[r2SCAN+rVV10] free-standing Hf0.5Zr0.5O2 slab (parent phase: polar orthorhombic Pca21, orientation: (100), cation layers: 7), c-axis polarization, alternating hafnium and zirconium planes, uncovered surfaces (remark: not checked against measurements): average M–O_2c bond length on the negative polar face = 2.02 Å, average partial charge (Bader) of O with cation coordination number 2 at the negative polar surface = -1.27 e, average M–O_3c bond length on the negative polar face = 2.08 Å, average partial charge (Bader) of O with cation coordination number 3 at the negative polar surface = -1.31 e, average M–O_4c bond length on the negative polar face = 2.23 Å, average partial charge (Bader) of O with cation coordination number 4 at the negative polar surface = -1.35 e